formula & space group & case & theory & density of states within about 0.4 eV of the Fermi level [states/eV per atom] \\
\hline
Mn & Cmcm & neutral H interstitial, 24-atom cell & HSE12s & 0.679 \\
Ca2 Pt4 Sn3 Zn1 & P-4m2 & neutral vacant Pt site (VPt) (site 2 of 3), supercell size: 30 atoms & hybrid DFT (HSE06) & 0.384 \\
Ag1 Al3 Pd1 & P3m1 & - & optB88-vdW & 0.203 \\
ordered TaW0.5Mo0.5 & F-43m & neutral vacant Mo site (VMo), supercell size: 32 atoms & DFT (r2SCAN) & 0.783 \\
C1 Hf1 N1 Zr1 & P3m1 & P substituting for C (PC) (site 1 of 3), dopant: P, 16.7% & rev-vdW-DF2 & 0.258 \\
Cu3 Ni1 Te4 & P-43m & - & DFT (LDA) & 0.731 \\
Al1 Cr1 Cu1 & P4/nmm & - & AM05 & 0.483 \\
Heusler UNi2In & - & - & hybrid DFT (HSE06) & 0.959 \\